Computed values

With r²SCAN+rVV10, we obtain for a ferroelectric o-phase (Pca21) HfO2 (111) layer between two grounded Ru (0001) contacts (6 cation planes thick, hcp Ru strained to fit the film, abrupt single-domain model, polarization counted from cubic fluorite, polarized from bottom to top, with one O vacancy just above cation plane 1 from the bottom (by its place in the cubic fluorite), on a site that is threefold in the bulk, one per 45 Å², neutral cell) (remark: not checked against measurements; the vacancy moved to another sort of site, and these values are for that one) a vacancy–Ru NN distance in the optimized structure of 1.77 Å, a vacancy–O NN distance in the optimized structure of 2.19 Å and a vacancy–Hf NN distance in the optimized structure of 2.02 Å. Calculations on Cu substituting for Ga near the a-SiO2/a-InGaZnO4 interface (within non-crystalline InGaZnO4, 2.8 Å from interface no. 1) with HSE06 (remark: one site in one model; includes a wider rearrangement of the stack; involves a charge at which the stack's own anions bond to each other) yield a +1/-1 trap level above the valence band edge of amorphous InGaZnO4 of 1.15 eV. With HSE06 on r²SCAN geometries, we obtain for an O atom (bonded to 1 Ga and 3 Zn; 3.80 Å from the defect) at an O vacancy (charge 0; the missing O was bonded to 1 Ga and 3 Zn; nearest metals Ga at 1.6 Å, Zn at 1.7 Å, Zn at 2.6 Å, Zn at 2.8 Å and Ga at 3.2 Å) in a-GaZnO (Ga:Zn = 1:5) (remark: such values missed their lab check; a learned potential made the glass) a C_Q(¹⁷O) of -3.10 MHz. Calculations on crystalline Si3Ge (P-4m2) with 1.9×10²⁰ cm⁻³ of Sb impurities at 1.56% Ge-site occupancy (ordered alloy, neutral dopants in a periodic supercell, undoped r2SCAN lattice parameters, without SOC) with r²SCAN (remark: not checked against measurements) yield an Ec(0.33 of Γ→Z) − E_CBM in the undoped host of 0.189 eV and a change upon doping in the energy offset from the CBM of the conduction valley at fractional position 0.33 on the path from Γ to Z of 0.017 eV. With ωB97X-D3(BJ), we obtain for the vapor-phase ligand metathesis of MoH3Cl2 with BH3 giving MoH4Cl and BH2Cl a reacting Mo-Cl bond length in reactant 1 of 2.22 Å, a Mayer's bond order for the reacting molybdenum-chlorine bond in the first-listed reactant of 1.10, a Hirshfeld stockholder charge of the first reactant's molybdenum atom of 0.53 e, a length of the reacting B–H bond in the second reactant of 1.20 Å, a B–H Mayer bond order in the second reactant (reacting bond) of 0.98 and a Hirshfeld atomic charge q(B) in the second reactant of 0.18 e. Calculations on a subsurface F interstitial in NiSi(010) (Ni/Si termination) (b < a < c setting, least strongly bound F of an adlayer of 5.2 nm⁻² (3/cell), others kept on the surface, lowest-energy subsurface site ≤ 2.15 Å deep) with rev-vdW-DF2 (remark: this method missed its lab check on pure metals; a host atom moved far off its site; metastable, as a structure with a displaced host atom lies lower) yield a ΔE vs. F(ads) of 3.76 eV. With PBEsol, we obtain for the band of the C-C stretch of CH3 bonded to C (one mode per cell) at the reacting site after the step O-H* + ZnEt2 → O-ZnEt* + C2H6 on amorphous InGaZnO4 surface with 6.9 OH groups per nm² (1.2 nm² surface cell) (remark: not checked against measurements; one small patch, and a learned potential made the glass; the product may have lower forms; rough, from few k-points) an in-plane infrared intensity Ix + Iy per cell of 4.7 km/mol. Calculations on the reaction Si3H8* → SiH3SiH2* + SiH3* on Si-terminated PtSi(011) (axes b < a < c) precovered with 6.3 Cl per nm² (1.58 nm² cell) with r²SCAN+rVV10//rev-vdW-DF2 (remark: the same calculation in rev-vdW-DF2 missed its lab check on clean surfaces' barriers) yield an activation energy (Ea) relative to the adsorbed reactant state of 1.97 eV and an ETS − E(gas-phase reactant) of 1.60 eV.